ωB97M-V//ωB97X-D3(BJ) predicts that the WCl2Br + Br channel of gas-phase WCl2Br2 dissociation (remark: not checked against measurements) has a ΔE_diss(0 K) of 3.12 eV.

ωB97M-V//ωB97X-D3(BJ) gives the gas-phase dissociative ionization e⁻ + COI2 → CI2 + O⁺ + 2 e⁻ (remark: not checked against measurements; unsure, as CCSD(T) disagrees) a thermochemical threshold E_th(0 K) of 21.21 eV.

harmonic transition-state theory on optB88-vdW//rev-vdW-DF2 predicts that the NiSi(010) surface step SiH2F2(ad) → SiHF2(ad) + H(ad) (Ni/Si-terminated, cell edges b < a < c) (remark: the same calculation in rev-vdW-DF2 missed its lab check on barriers) has a log10 k_f(200 °C) in s⁻¹ of 11.9, a log10 k_f(300 °C) in s⁻¹ of 12.2, a log10 k_f(400 °C) in s⁻¹ of 12.4, a log10 of the backward rate constant in site⁻¹ s⁻¹ at 300 °C and unit coverages of 7.4 and a log10 of the reactive uptake coefficient per gas-surface collision at T = 300 °C of 0.0.

PBEsol gives rutile-type TiO2 with 2 substitutional Ga on the Ti sublattice and 1 vacancy on the O sublattice per 8-formula-unit cell (most stable arrangement found, (110)-oriented film, +2% in-plane biaxial strain, P1 symmetry, axes of the ideal rutile cell, a ≤ b, monodomain, clamped-cell response at 0 K) (remark: the same calculation in r2SCAN+rVV10 missed its lab check; for one orientation of the dopants; the cell is polar, so this may be a frozen ferroelectric's response; undoped rutile TiO2 comes out much too soft) a mean static relative permittivity of 59.1, an out-of-plane static dielectric constant of 59.5, a static dielectric tensor component ε_aa of 44.1, a static dielectric tensor component ε_bb of 60.9 and a static permittivity ε_c of 72.2.

PBEsol on r2SCAN geometries predicts that the Cu_{i} defect in TiN in Fm-3m (remark: not checked against measurements) has a heat of solution of Cu from bulk copper of 7.67 eV.

B3LYP-D4/C-PCM gives the second transition state in the aqueous oxidation of the Si-Si bond of SiH3-SiH3 (a cluster model of silicon) by H2O2 with NH3 (3 further explicit waters, etchant at 1 mol/L, its parts already together, multistep oxidation; at this point: Si-O forms, Si-Si breaks and O-O breaks) a distance between the central Si and the leaving Si of 2.450 angstrom and a magnitude of the imaginary wavenumber of 522 cm⁻¹.

r2SCAN predicts that an O atom (bonded to 2 Ga and 1 Zn at 1.83 to 2.24 Å) in amorphous In-Ga-Zn oxide (In:Ga:Zn = 2:3:1) (defect-free, quenched sample 2) (remark: such values missed their lab check; a learned potential made the glass) has a nuclear quadrupole coupling constant C_Q of ¹⁷O of 4.96 MHz and a quadrupolar asymmetry parameter η_Q of 0.71.

ωB97M-V//ωB97X-D3(BJ) gives the gas-phase DEA reaction CrO2I2 + e⁻ → CrO2I + I⁻ (remark: not checked against measurements; unsure, as CCSD(T) disagrees; the double hybrid and the other functionals disagree) a thermochemical threshold E_th(0 K) of -1.45 eV.

LAK on r2SCAN geometries gives an In atom (bonded to 6 O at 2.09 to 2.32 Å) in amorphous In-Ga-Zn-O (In:Ga:Zn = 4:1:1) (melt-quench model no. 2, without defects) (remark: such values missed their lab check, which had only other elements; a learned potential made the glass; the sign means little, as η is near 1) a quadrupole coupling constant C_Q of ¹¹⁵In of 258 MHz.

r2SCAN+rVV10 predicts that the reaction AlCl3(g) → AlCl2* + Cl* (dissociative adsorption; AlCl2 goes to the N rest atom and Cl to the Ga adatom) at an adatom and the nearest rest atom (bare Ga and bare N) on clean GaN(000-1) with a 2×2 Ga-adatom reconstruction (1.05 nm² slab cell) (remark: not checked against measurements) has a binding energy before reaction (negative if bound) of -4.48 eV and a reaction energy with the separated reactants as the zero of energy, to the product of -4.89 eV.

LC-ωPBE-D3(BJ)/SMD//B3LYP-D4 gives the process H2O2 + Ta(O)(OH)2(OTa(O)(OH)2) → Ta(O)(OH)3 + Ta(O)(OH)2(OOH) in the aqueous phase (1 mol dm⁻³ in pure water, undissociated forms, no explicit solvent) (remark: checked against only a few measurements) a change in Gibbs energy on reaction at 25 °C of 27.6 kJ/mol.

LDA on r2SCAN+rVV10 geometries predicts that a free-standing (100) film of 6 cation layers cut from antipolar orthorhombic (Pbca) ZrO2 (indexed on a 10.1 × 5.3 × 5.1 Å cell, with 3 H2O taken up on each face per 27 Å² cell) (remark: not checked against measurements) has a ΔE vs. bulk m-phase (P21/c) and free H2O at 0 K of -251.6 meV per cation and a polymorph energy of the bulk from which the slab was cut, measured from the monoclinic (P21/c) bulk of 26.4 meV per cation.

CCSD(T)//PBE0-D3(BJ) predicts that the gas-phase reaction CH3NHCN → CH3 + NHCN (remark: the program warned about an electronic state) has an enthalpy change for the reaction at 298 K of 319.6 kJ/mol.

ωB97X-D3(BJ) predicts that the gas-phase abstraction RuOF4 + CH3 → RuOF3 + CH3F has a length of the reacting Ru–F bond in the first reactant of 1.83 angstrom, a Mayer bond index for the Ru-F bond that reacts in the first reactant of 0.83 and a Hirshfeld charge q_Ru in reactant 1 of 1.00 e.

r2SCAN+rVV10 predicts that a perovskite superlattice with SrTiO3 and BaTiO3 layered parallel to the (111) plane (R3m phase, 1/1 cation-layer periodicity, no external stress) (remark: not checked against measurements) has a maximum O displacement from the ideal position of 0.01 angstrom.

RPBE predicts that the C_{i} defect in PtAl in P213 (remark: not checked against measurements; may not be converged with the cell's size) has an E_f − E_f,min for C sites, Pt-rich limit bounded by zero native defect formation energy of 0.21 eV, an E_f − E_f,min for C sites, Al-rich limit bounded by zero native defect formation energy of 0.27 eV and a defect formation energy relative to the lowest-energy C site, with chemical potentials halfway between their extremes of 0.00 eV.

r2SCAN+rVV10 gives a free-standing (110) film of 6 cation layers cut from α-PbO2-type (Pbcn) SnO2 (indexed on a 4.7 × 5.7 × 5.2 Å cell, bare) (remark: not checked against measurements; the k-mesh can miss a band edge) an ionisation energy (mean of both faces) of 7.44 eV, an electron affinity averaged over both surfaces of 5.75 eV and a calculated E_g (counting any surface states) of 1.69 eV.

PBEsol ΔSCF on r2SCAN geometries predicts that F on O's site in cubic Y2O3 in Ia-3 (charge -1, atom: O with 4 Y at 2.21 to 2.30 Å and 1 F at 2.56 Å, 2.6 Å from the defect) (remark: such values missed their lab check) has an O 1s core-level binding energy shift from the defect-free crystal of -0.46 eV.

scalar-relativistic PBE0 gives the rubidium–lutetium neutral-atom pair in isolation (lowest state found, impact parameter b = 0, vs. E_cm) (remark: not checked against measurements) a r_min(E = 1000 eV) of 0.683 angstrom and a r_min(E = 3000 eV) of 0.505 angstrom.

ωB97M-V without VV10//ωB97X-D3(BJ) gives gaseous RhCp(PMe3) (name: (cyclopentadienyl)(trimethylphosphine)rhodium) (remark: a ground state's spin is unsure) a dipole moment μ of 3.21 D.

PBE0-D3(BJ)//ωB97X-D3(BJ) predicts that gaseous AlFBr (name: bromofluoroaluminium) (remark: not checked against measurements) has a vertical ionization potential of 9.04 eV, a vertical electron affinity EA_v of 1.75 eV, an EA_ad of 2.19 eV and a vertical detachment energy of the anion of 2.66 eV.

rev-vdW-DF2 gives AlCl2(ads) on Al3Sc(111) with Al/Sc termination (remark: this method missed its lab check) an E_f [reference phases: Al(s), HCl(g), H2(g)] of -3.29 eV.

transition-state theory on optB88-vdW//r2SCAN+rVV10 predicts that the reaction MoCl5 → MoCl4* + Cl* at a full inhibitor layer of butanoic acid (bound by nPrCOOH → C4H7O* + O* + ½ H2; 3.9 per nm²) on Mo (110), bare (1.54 nm² supercell, gas pressure 10 Pa) (remark: not checked against measurements; from a constrained structure, not a true saddle; other bonds change too; the inhibitors move aside, over an unknown barrier; the top may be a constrained point on the way into the layer; with estimated vibrations) has a log10 of the reverse rate constant in s⁻¹ at 400 °C of 11.3.

r2SCAN+rVV10 gives SiMe3Cl adsorbed on hydroxylated hexagonal La2O3(0001), with 10.0 OH per nm² (undissociated, 0.83 molecules/nm²) (remark: not checked against measurements; one of several forms of this termination; the surface is metastable, as it has a lower form; at best metastable, as a reacted form is lower in r2SCAN+rVV10) an adsorption energy (negative if bound) of -0.60 eV.